TiTa4NbGe3 [R3] by PET-OMat-S (machine-learned potential) -> atomic volume 18.2 Å³/atom
NbMoCr4 [F-43m], substitutional W on the Mo site (W_Mo), 1 in 4 by BLYP (remark: doubtful: it includes the strain energy of another functional's geometry) -> substitution energy -0.07 eV
ZrTi5N6 [P4/mmm], neutral native N interstitial (N_i), 48-atom cell by r2SCAN -> maximum host-atom displacement Δr_max 0.642 Å
fergusonite-type CaMoO4, substitutional Re on the Mo site (Re_Mo), 1 in 4 by r2SCAN -> substitution energy 2.37 eV
Hf2Co3Al [P63/mmc], (10-10) surface, 4.3 Å film by PBEsol -> calculated Eg 0.00 eV
Pd12Zn3Bi [P4/mmm], Al substituting for Zn (site 2 of 2), 1 in 6 by PBEsol -> substitution energy -1.30 eV
V3S4 [C2/m], (110) surface, 15.3 Å film by PET-OMat-S (machine-learned potential) (remark: not the ground state) -> E_surf 0.86 J m⁻²
Ta2Nb5 [R-3m], (0001) surface plane, 19.9 Å film by r2SCAN -> average nearest-neighbor distance ⟨dNN⟩ 2.772 Å, slab thickness d between the centres of the outermost atoms 18.32 Å, closest atom–atom distance 2.565 Å
NaBa2Ta3O9 [P-3m1], substitutional N on the O site (N_O) (4-fold site), 1 in 18 by PBEsol -> N(E) within ~0.4 eV of EF 0.172 states/eV per atom
RhCoZnAl [F-43m] by OFR2 -> N(E) within ~0.4 eV of EF 0.553 states/eV per atom
NbVB [I4/mmm] by r2SCAN -> unit-cell parameter a 3.319 Å, c-axis lattice parameter 13.12 Å, crystallographic density Dx 7.108 g cm⁻³, average nearest-neighbor distance ⟨dNN⟩ 2.386 Å, closest atom–atom distance 2.347 Å
LaTl5S4 [C2/m], (100) surface, 16.6 Å film by PBEsol -> electron affinity χ 3.77 eV
V5GaAl2 [I4/mmm], (100) surface plane, 5.5 Å film by BEEF-vdW -> N(E) within ~0.2 eV of EF 0.976 states/eV per atom
Hf3Ta2NbC6 [Pmm2], substitutional N on the C site (N_C) (site 2 of 6), 8.33% N by r2SCAN -> unit-cell parameter a 3.206 Å, cell parameter along the b axis 4.557 Å, c-axis lattice parameter 9.619 Å, mean dopant–neighbour distance over the 6 closest atoms 2.311 Å, relative change in volume per atom -0.303 %
FrRb2Au3 [P4/mmm], neutral vacant Au site (Va_Au) (next to 6 Au and 8 Rb), 24-atom cell, from the pure elements by r2SCAN+D4+SOC -> ΔEf 0.20 eV
AlSn5Ge8Te14 [Cm], far pair by HSE06 (remark: doubtful: it includes the strain energy of another functional's geometry) -> E(pair) − E(isolated defects) -0.025 eV
AuCu2Sn3 [R-3], (11-20) surface plane, 7.3 Å film by PBEsol -> calculated Eg 0.00 eV
BaAu2P4 [Fddd] by N12-SX -> calculated Eg^dir 1.198 eV
Ba2AuP, (110) slab, about 8 Å thick (on the ordered crystal's own axes), with As for the outermost P by LDA -> ionization energy 3.27 eV
PdSeO3 [P21/m] by r2SCAN+rVV10 -> mean Pd–neighbor distance (4 nearest neighbors) 2.016 Å
stannite Cu2CdSnTe4, substitutional Ir on the Cd site (Ir_Cd), 1 in 4 by SevenNet-0 (machine-learned potential) -> substitution energy 1.17 eV
Ru2CoAl3 [P4/mmm] by PBEsol -> unit-cell parameter a 2.934 Å, c-axis lattice parameter 8.784 Å, crystallographic density Dx 7.511 g cm⁻³, average nearest-neighbor distance ⟨dNN⟩ 2.528 Å, closest atom–atom distance 2.502 Å
CaPtIn6 [P4/mmm] by PBEsol -> N(E) within ~0.4 eV of EF 0.326 states/eV per atom
Mo5WGe6Si6 [Amm2] by PET-OMAD-S (machine-learned potential) -> ΔHf -0.37 eV/atom
Fe7Ni3, (100) slab, about 13 Å thick ({110} on the underlying cubic axes) by HSE06 -> calculated Eg 0.00 eV
Pd2NiAu3Sn6 [C2/m], (110) surface plane, 8.1 Å film by OFR2 (remark: doubtful: it includes the strain energy of another functional's geometry) -> E_surf 0.98 J m⁻²
In3Ga2Te5 [I4/mmm], (110) surface plane, 6.1 Å film by PBEsol -> E_surf 0.18 J m⁻²
Hf3Ge2 [P4/mbm], substitutional Sn on the Hf site (Sn_Hf) (4-fold site), 1 in 18 by PBEsol -> substitution energy 1.71 eV
CaMgPd [Pnma], (010) surface plane, 8.6 Å film by PBEsol -> workfunction 3.33 eV
Sc2AgGa2 [P4/mbm], neutral vacant Ga site (Va_Ga), 30-atom cell by r2SCAN+D3(BJ) -> N(E) within ~0.4 eV of EF 0.607 states/eV per atom
SrGeF6 [Fm-3m], (110) surface plane, 5.9 Å film by r2SCAN -> ionization energy 8.89 eV
V3Sn [P4/mmm], neutral vanadium-on-Sn antisite, 32-atom cell, V-rich by r2SCAN -> ΔEf 0.30 eV